[PBEsol on HSE06 geometries] monoclinic ZrO2 (P21/c), F on O's site, charge 0, spin 1/2, on the O site with 3 Zr at a mean 2.09 Å, about C1 symmetry, nucleus: Zr with 7 O at 2.03 to 2.29 Å, 3.95 Å from the atom with the most spin (remark: not checked against measurements): ⁹¹Zr nuclear quadrupole coupling constant (NQCC) = -27.7 MHz
[DD-PBE0 on HSE06 geometries] monoclinic HZO (Pc, no. 7), aluminum-on-zirconium substitution (Al_Zr), polar orthorhombic phase, Hf and Zr in alternate (001) planes, charge 0, spin 1/2, about C1 symmetry, nucleus: Zr with 7 O at 2.00 to 2.47 Å, 2.47 Å from the atom with the most spin (remark: a lower, rearranged state exists): ⁹¹Zr nuclear quadrupole coupling constant (NQCC) = -39.2 MHz, spin-up minus spin-down electron count in the atom's Voronoi cell = -0.007 electrons